DFT results

Q: What does r2SCAN+U give for interstitial O in tetragonal Fe$_{2}$SrBa$_{2}$O$_{6}$ (space group I4/mmm, tetragonal) (remark: may include the filling of a band)?
A: The binding energy (BE) of one additional O atom is 0.15 eV.

Task: estimate the r²SCAN result for orthorhombic AlZr$_{2}$Si(100) (space group Amm2, orthorhombic).
Answer: surface energy 1.96 J/m2

Task: estimate the HSE result for anti-Ruddlesden-Popper Sr$_{4}$P$_{2}$O.
Answer: computed minimum direct band gap 1.99 eV

Q: What does HSE give for triclinic BeGeSi$_{29}$N$_{40}$ (space group P1, triclinic)?
A: The computed electronic band gap is 4.43 eV.

Q: What does r²SCAN give for triclinic Rh$_{3}$TlO$_{6}$ (space group P$\bar{1}$, triclinic)?
A: The V/N is 13.3 Å3/atom.

Task: estimate the RPBE result for orthorhombic Co$_{2}$LaAsN(112) (space group Cmcm, orthorhombic).
Answer: energy of nitrogen adsorption with the revised Perdew–Burke–Ernzerhof (RPBE) functional -0.23 eV

Q: What does r²SCAN give for orthorhombic VCuS$_{3}$ (space group Pmn2$_{1}$, orthorhombic)?
A: The bulk modulus K is 17 GPa.

Q: What does r2SCAN+rVV10 give for orthorhombic OsSbAs(001) (space group Pmn2$_{1}$, orthorhombic) (remark: may be polar)?
A: The surface energy is 1.70 J/m2.